| Compound | Symmetry | Case | Method | Remark | Result |
|---|---|---|---|---|---|
| diamond cubic Si | Fd-3m | Ag on Si's site, charge 0, spin 1/2, about Cs symmetry | PBEsol on HSE06 geometries | not the lowest state that a search found; not HSE06's ground state; may be spin-contaminated; sensitive to the k-mesh | combined contribution of all silver atoms to the net spin magnetisation 0.14 electrons; combined contribution of all silicon atoms to the net spin magnetisation 0.86 electrons |
| alpha-quartz SiO2 | P3221 | interstitial Ag atom (Ag_i), q = +2, S = 1/2, approximately C2 symmetry | DD-PBE0 on HSE06 geometries | - | combined contribution of all silver atoms to the net spin magnetisation 0.62 electrons; combined contribution of all oxygen atoms to the net spin magnetisation 0.39 electrons; combined contribution of all silicon atoms to the net spin magnetisation -0.01 electrons |
| InGaZnO4 | P2/m | Ag on Ga's site, Ga and Zn ordered in rows, charge +1, spin 1/2, about Cs symmetry | PBEsol on HSE06 geometries | - | combined contribution of all silver atoms to the net spin magnetisation 0.13 electrons; combined contribution of all gallium atoms to the net spin magnetisation -0.01 electrons; combined contribution of all indium atoms to the net spin magnetisation 0.00 electrons; combined contribution of all oxygen atoms to the net spin magnetisation 0.79 electrons; combined contribution of all zinc atoms to the net spin magnetisation 0.09 electrons |